Simulation summary

Within HSE12, the (11-20) surface plane of La2Au6Al (No. 164) (6.3 Å thick) (remark: doubtful: it includes the strain energy of another functional's geometry) is found to have a specific surface energy of 0.9 J/m^2.
The (100) surface plane of Mg2Zn2Al (No. 127) (9.9 Å thick) was studied in HSEsol (remark: doubtful: it includes the strain energy of another functional's geometry), where its specific surface energy equals 1.1 J/m^2.
The (010) surface of Ba2SrAl2As4 (C2/m) (8.3 Å film) was studied in DFT (PBEsol), where its specific surface energy equals 0.9 J/m^2.
Within DFT (PBEsol), the (100) surface plane of BeHgZnS3 (No. 44) (3.7 Å thick) is found to have a specific surface energy of 0.3 J/m^2.
The (110) surface of La8Zn (I4/mmm) (7.5 Å film) was studied in vdW-DF (remark: doubtful: it includes the strain energy of another functional's geometry), where its specific surface energy equals 0.9 J/m^2.
The (110) surface plane of Ti5Ni3 (No. 123) (4.2 Å thick) was studied in r2SCAN+rVV10, where its specific surface energy equals 2.1 J/m^2.
Within DFT (LDA), the (001) surface plane of YNiGe2 (No. 63) (6.2 Å thick) (remark: doubtful: it includes the strain energy of another functional's geometry) is found to have a specific surface energy of 1.5 J/m^2.
The (001) surface plane of orthorhombic BaCu2Se2 (5.3 Å thick) was studied in HSE12s (remark: doubtful: it includes the strain energy of another functional's geometry), where its specific surface energy equals 0.7 J/m^2.
The (001) surface of Ti3MoIr (Cmcm) (4.4 Å film) was studied in hybrid DFT (HSE06) (remark: doubtful: it includes the strain energy of another functional's geometry), where its specific surface energy equals 2.3 J/m^2.
The (101) surface plane of Mg2Pd (No. 140) (6.3 Å thick) was studied in MS-PBEl (remark: doubtful: it includes the strain energy of another functional's geometry), where its specific surface energy equals 1.1 J/m^2.
Within DFT (LDA), the (010) surface of La2FeCoCGe2 (Cm) (8.0 Å film) (remark: doubtful: it includes the strain energy of another functional's geometry) is found to have a specific surface energy of 1.9 J/m^2.
The (100) surface plane of MgHg2Te3 (No. 36) (13.7 Å thick) was studied in DFT (r2SCAN), where its specific surface energy equals 0.1 J/m^2.
The (11-20) surface of Ru4RhNi (P3m1) (8.0 Å film) was studied in HISS (remark: doubtful: it includes the strain energy of another functional's geometry), where its specific surface energy equals 3.3 J/m^2.
Within DFT (r2SCAN), the (001) surface of Hf3CoGe2 (Pnma) (10.3 Å film) is found to have a specific surface energy of 1.9 J/m^2.
Within optPBE-vdW, the (100) surface plane of Pb3Sn2SSe4 (No. 139) (4.2 Å thick) (remark: doubtful: it includes the strain energy of another functional's geometry) is found to have a specific surface energy of 0.3 J/m^2.
Within rev-vdW-DF2, the (101) surface plane of rutile WO2 (No. 136) (9.4 Å thick) (remark: doubtful: it includes the strain energy of another functional's geometry) is found to have a specific surface energy of 1.3 J/m^2.